compound; symmetry; functional; phonon-limited resistivity at 300 K along the most conductive direction (r2SCAN, with any spin-orbit correction) [μΩ-cm]
CoCuAl3; P-3m1; r2SCAN; 5.71
Zr3AlN; Cmcm; r2SCAN; 15.87